Computed values

Pca2₁ HfO₂ with 3.12% Sr on cation sites, compensated by vacancies on 1.56% of O sites, ε_biax = +1%, (111) film, one Hf₃₁SrO₆₃ SQS, monodomain, axes: 1 long, 3 along P (P = 0 in fluorite) | DFT-LDA (remark: not checked against measurements) | elastic stiffness C44 89 GPa | elastic stiffness C55 86 GPa | elastic stiffness C66 122 GPa
Pca21-phase ZrO₂ doped with 6.25% La and 6.25% Al (cation-site basis) and containing 3.12% compensating O vacancies (O-site basis), zero external stress, one Zr₂₈La₂Al₂O₆₂ SQS supercell, one domain, index 1 for the long axis and 3 for the polar axis, pointing along P relative to fluorite | HSE06 hybrid DFT (remark: not checked against measurements; the polar phase is strongly distorted) | elastic stiffness C44 60 GPa | elastic stiffness C55 43 GPa | elastic stiffness C66 76 GPa
Ti-substituted Pca2₁ HfO₂, 18.8% of cation sites, zero external stress, one Hf₂₆Ti₆O₆₄ SQS supercell, one domain, index 1 for the long axis and 3 for the polar axis, pointing along P relative to fluorite | DFT-LDA (remark: not checked against measurements) | elastic stiffness C44 88 GPa | elastic stiffness C55 89 GPa | elastic stiffness C66 136 GPa
Gd/Nb co-substituted Pca2₁ HfO₂ (Gd on 12.5% of cation sites, Nb on 12.5% of cation sites), zero external stress, one Hf₂₄Gd₄Nb₄O₆₄ SQS supercell, one domain, index 1 for the long axis and 3 for the polar axis, pointing along P relative to fluorite | DFT (PBEsol) (remark: not checked against measurements) | elastic stiffness C44 82 GPa | elastic stiffness C55 79 GPa | elastic stiffness C66 119 GPa
Pca2₁ ZrO₂ with Ce on 12.5% of the cation sites, clustered on neighbouring sites, mechanically free, Zr₂₈Ce₄O₆₄ cell, monodomain, long axis as 1, polarization as 3, sign of P taken from the fluorite reference | DFT (PBEsol) (remark: not checked against measurements) | elastic stiffness C44 76 GPa | elastic stiffness C55 73 GPa | elastic stiffness C66 105 GPa
polar orthorhombic (Pca21) ZrO2 with Sb on 12.5% of the cation sites and compensating vacancies on 3.12% of the O sites, stress-free, one quasi-random Zr28Sb4O62 cell, single domain, axis 1 the long one and 3 along the polarization as counted from fluorite | r2SCAN meta-GGA (remark: not checked against measurements) | elastic stiffness C44 67 GPa | elastic stiffness C55 29 GPa | elastic stiffness C66 69 GPa
polar o-phase of ZrO₂ (Pca2_1) with Sn substituting 3.12% of the cations and 1.56% of the O sites left vacant without charge compensation, zero external stress, one Zr₃₁SnO₆₃ SQS supercell, one domain, index 1 for the long axis and 3 for the polar axis, pointing along P relative to fluorite | DFT-LDA (remark: not checked against measurements) | elastic stiffness C44 82 GPa | elastic stiffness C55 88 GPa | elastic stiffness C66 119 GPa
polar orthorhombic (Pca21) ZrO2 with Y on 12.5% of the cation sites and Mo on 6.25% of the cation sites, stress-free, one quasi-random Zr26Y4Mo2O64 cell, single domain, axis 1 the long one and 3 along the polarization as counted from fluorite | r2SCAN meta-GGA (remark: not checked against measurements) | elastic stiffness C44 75 GPa | elastic stiffness C55 60 GPa | elastic stiffness C66 97 GPa
polar orthorhombic (Pca21) HfO2 with uncompensated vacancies on 4.69% of the O sites, stress-free, Hf32O61 cell, single domain, axis 1 the long one and 3 along the polarization as counted from fluorite | r2SCAN meta-GGA (remark: not checked against measurements) | elastic stiffness C44 95 GPa | elastic stiffness C55 93 GPa | elastic stiffness C66 136 GPa
Al/Ta co-substituted Pca2₁ Hf₀.₅Zr₀.₅O₂ (Al on 6.25% of cation sites, Ta on 6.25% of cation sites), zero external stress, one Hf₁₄Zr₁₄Al₂Ta₂O₆₄ SQS supercell, one domain, index 1 for the long axis and 3 for the polar axis, pointing along P relative to fluorite | DFT-LDA (remark: not checked against measurements) | elastic stiffness C44 86 GPa | elastic stiffness C55 87 GPa | elastic stiffness C66 124 GPa
polar Pca2₁ phase of HfO₂ with 3.12 cat.% Ta and N on 1.56% of anion sites, zero external stress, one Hf₃₁TaO₆₃N SQS supercell, one domain, index 1 for the long axis and 3 for the polar axis, pointing along P relative to fluorite | DFT (PBEsol) (remark: not checked against measurements) | elastic stiffness C44 91 GPa | elastic stiffness C55 93 GPa | elastic stiffness C66 134 GPa
Pca2₁ HfO₂ with 12.5% Dy on cation sites, compensated by vacancies on 3.12% of O sites, zero external stress, one Hf₂₈Dy₄O₆₂ SQS supercell, one domain, index 1 for the long axis and 3 for the polar axis, pointing along P relative to fluorite | DFT-LDA (remark: not checked against measurements) | elastic stiffness C44 76 GPa | elastic stiffness C55 66 GPa | elastic stiffness C66 105 GPa
Ti-substituted Pca2₁ ZrO₂, 6.25% of cation sites, ε_biax = +2%, (001) film, one Zr₃₀Ti₂O₆₄ SQS, monodomain, axes: 1 long, 3 along P (P = 0 in fluorite) | DFT (PBEsol) (remark: not checked against measurements) | elastic stiffness C44 73 GPa | elastic stiffness C55 53 GPa | elastic stiffness C66 88 GPa
Pca21-phase ZrO₂ doped with 3.12% Y and 3.12% Sc (cation-site basis) and containing 1.56% compensating O vacancies (O-site basis), zero external stress, one Zr₃₀YScO₆₃ SQS supercell, one domain, index 1 for the long axis and 3 for the polar axis, pointing along P relative to fluorite | r2SCAN+rVV10 (remark: not checked against measurements) | elastic stiffness C44 81 GPa | elastic stiffness C55 81 GPa | elastic stiffness C66 114 GPa
polar orthorhombic (Pca21) Hf0.5Zr0.5O2 with Gd on 12.5% of the cation sites, Ti on 6.25% of the cation sites and compensating vacancies on 3.12% of the O sites, stress-free, one quasi-random Hf13Zr13Gd4Ti2O62 cell, single domain, axis 1 the long one and 3 along the polarization as counted from fluorite | HSE06 hybrid DFT (remark: not checked against measurements; the polar phase is strongly distorted) | elastic stiffness C44 75 GPa | elastic stiffness C55 64 GPa | elastic stiffness C66 85 GPa
Pca2₁ ZrO₂ with 9.38% Cd on cation sites, compensated by vacancies on 4.69% of O sites, zero external stress, one Zr₂₉Cd₃O₆₁ SQS supercell, one domain, index 1 for the long axis and 3 for the polar axis, pointing along P relative to fluorite | HSE06 hybrid DFT (remark: not checked against measurements; the polar phase is strongly distorted) | elastic stiffness C44 64 GPa | elastic stiffness C55 52 GPa | elastic stiffness C66 70 GPa
Pca2₁ ZrO₂ with 6.25% K on cation sites, compensated by vacancies on 4.69% of O sites, zero external stress, one Zr₃₀K₂O₆₁ SQS supercell, one domain, index 1 for the long axis and 3 for the polar axis, pointing along P relative to fluorite | r2SCAN+rVV10 (remark: not checked against measurements; a more distorted form of the stress-free polar phase is lower) | elastic stiffness C44 76 GPa | elastic stiffness C55 75 GPa | elastic stiffness C66 98 GPa
Ti-substituted Pca2₁ Hf₀.₅Zr₀.₅O₂, 6.25% of cation sites, ε_biax = +2%, (001) film, one Hf₁₅Zr₁₅Ti₂O₆₄ SQS, monodomain, axes: 1 long, 3 along P (P = 0 in fluorite) | DFT-LDA (remark: not checked against measurements) | elastic stiffness C44 82 GPa | elastic stiffness C55 67 GPa | elastic stiffness C66 109 GPa
Al/Nb co-substituted Pca2₁ HfO₂ (Al on 6.25% of cation sites, Nb on 6.25% of cation sites), ε_biax = 0%, (001) film, one Hf₂₈Al₂Nb₂O₆₄ SQS, monodomain, axes: 1 long, 3 along P (P = 0 in fluorite) | DFT (PBEsol) (remark: not checked against measurements) | elastic stiffness C44 85 GPa | elastic stiffness C55 78 GPa | elastic stiffness C66 118 GPa
Ce-doped o-HfO₂ (Pca2₁) at 6.25% of the cation sites, with the dopants layered in successive adjacent cation planes perpendicular to b, mechanically free, Hf₃₀Ce₂O₆₄ cell, monodomain, long axis as 1, polarization as 3, sign of P taken from the fluorite reference | DFT-LDA (remark: not checked against measurements) | elastic stiffness C44 93 GPa | elastic stiffness C55 97 GPa | elastic stiffness C66 136 GPa
Pca2₁ ZrO₂ with 3.12% Ba on cation sites, compensated by vacancies on 1.56% of O sites, ε_biax = 0%, (111) film, one Zr₃₁BaO₆₃ SQS, monodomain, axes: 1 long, 3 along P (P = 0 in fluorite) | DFT (PBEsol) (remark: not checked against measurements) | elastic stiffness C44 79 GPa | elastic stiffness C55 78 GPa | elastic stiffness C66 108 GPa
Pca2₁ HfO₂ with Zr on 75% of cation sites, the dopants filling neighbouring cation planes one after another along a, mechanically free, Zr₂₄Hf₈O₆₄ cell, monodomain, long axis as 1, polarization as 3, sign of P taken from the fluorite reference | r2SCAN meta-GGA (remark: not checked against measurements) | elastic stiffness C44 89 GPa | elastic stiffness C55 87 GPa | elastic stiffness C66 126 GPa
polar orthorhombic (Pca21) HfO2 with uncompensated vacancies on 3.12% of the O sites, (111) film at -2% biaxial strain, Hf32O62 cell, single domain, axis 1 the long one and 3 along the polarization as counted from fluorite | r2SCAN meta-GGA (remark: not checked against measurements) | elastic stiffness C44 100 GPa | elastic stiffness C55 104 GPa | elastic stiffness C66 147 GPa
Hf₀.₅Zr₀.₅O₂ in the polar orthorhombic phase (space group Pca2_1, No. 29) with uncompensated V_O on 3.12% of O sites, ε_biax = -2%, (111) film, one Hf₁₆Zr₁₆O₆₂ SQS, monodomain, axes: 1 long, 3 along P (P = 0 in fluorite) | r2SCAN+rVV10 (remark: not checked against measurements) | elastic stiffness C44 96 GPa | elastic stiffness C55 105 GPa | elastic stiffness C66 143 GPa
polar orthorhombic (Pca21) Hf0.5Zr0.5O2 with Sn on 18.8% of the cation sites, stress-free, one quasi-random Hf13Zr13Sn6O64 cell, single domain, axis 1 the long one and 3 along the polarization as counted from fluorite | r2SCAN+rVV10 (remark: not checked against measurements) | elastic stiffness C44 88 GPa | elastic stiffness C55 68 GPa | elastic stiffness C66 120 GPa
Pca2₁ ZrO₂ with 9.38% Mg on cation sites, compensated by vacancies on 4.69% of O sites, zero external stress, one Zr₂₉Mg₃O₆₁ SQS supercell, one domain, index 1 for the long axis and 3 for the polar axis, pointing along P relative to fluorite | r2SCAN+rVV10 (remark: not checked against measurements; a more distorted form of the stress-free polar phase is lower) | elastic stiffness C44 62 GPa | elastic stiffness C55 67 GPa | elastic stiffness C66 81 GPa
Hf₀.₅Zr₀.₅O₂ in the polar orthorhombic phase (space group Pca2_1, No. 29) with uncompensated V_O on 4.69% of O sites, zero external stress, one Hf₁₆Zr₁₆O₆₁ SQS supercell, one domain, index 1 for the long axis and 3 for the polar axis, pointing along P relative to fluorite | r2SCAN meta-GGA (remark: not checked against measurements) | elastic stiffness C44 90 GPa | elastic stiffness C55 89 GPa | elastic stiffness C66 129 GPa
Pca2₁ Hf₀.₅Zr₀.₅O₂ with 3.12% Ca on cation sites, compensated by vacancies on 1.56% of O sites, ε_biax = 0%, (111) film, one Zr₁₆Hf₁₅CaO₆₃ SQS, monodomain, axes: 1 long, 3 along P (P = 0 in fluorite) | DFT-LDA (remark: not checked against measurements) | elastic stiffness C44 86 GPa | elastic stiffness C55 88 GPa | elastic stiffness C66 123 GPa
Lu/Nb co-substituted Pca2₁ ZrO₂ (Lu on 12.5% of cation sites, Nb on 12.5% of cation sites), zero external stress, one Zr₂₄Lu₄Nb₄O₆₄ SQS supercell, one domain, index 1 for the long axis and 3 for the polar axis, pointing along P relative to fluorite | r2SCAN+rVV10 (remark: not checked against measurements) | elastic stiffness C44 83 GPa | elastic stiffness C55 83 GPa | elastic stiffness C66 121 GPa
polar orthorhombic Hf₀.₅Zr₀.₅O₂ doped with 6.25% Al (cation-site basis) with both compensating (1.56%) and uncompensated (3.12%) vacancies on the O sites, zero external stress, one Hf₁₅Zr₁₅Al₂O₆₁ SQS supercell, one domain, index 1 for the long axis and 3 for the polar axis, pointing along P relative to fluorite | DFT-LDA (remark: not checked against measurements) | elastic stiffness C44 78 GPa | elastic stiffness C55 78 GPa | elastic stiffness C66 121 GPa
ZrO₂ (Pca2₁), single-domain (011) epitaxial film at +2% in-plane biaxial strain, 1 ∥ long axis, 3 ∥ polarization defined relative to the fluorite phase | r2SCAN+rVV10 (remark: not checked against measurements) | elastic stiffness C44 84 GPa | elastic stiffness C55 71 GPa | elastic stiffness C66 111 GPa
polar orthorhombic (Pca21) ZrO2 with Yb on 18.8% of the cation sites and compensating vacancies on 4.69% of the O sites, stress-free, one quasi-random Zr26Yb6O61 cell, single domain, axis 1 the long one and 3 along the polarization as counted from fluorite | DFT-LDA (remark: not checked against measurements; the polar phase is strongly distorted) | elastic stiffness C44 63 GPa | elastic stiffness C55 63 GPa | elastic stiffness C66 77 GPa